First-principles data

| compound | symmetry | case | theory | remark | nH(295 K) from the magnitude of the mean Hall coefficient [×10²² cm⁻³] | Hall mobility per nm of mean free path at 295 K [cm² V⁻¹ s⁻¹] |
|---|---|---|---|---|---|---|
| orthorhombic Y5Ge4 | Cmce, No. 64 | r2SCAN structure, axes b < c < a | r²SCAN with spin–orbit coupling + Boltzmann transport with a constant mean free path | the same calculation in r2SCAN missed its lab check; so anisotropic that a polycrystal's value can lie far from the mean | 0.925 | 1.88 |
| hexagonal InRhLa | P-62m, No. 189 | r2SCAN structure | PBEsol + Boltzmann transport with a constant mean free path | the same calculation in r2SCAN missed its lab check | 16.4 | 0.223 |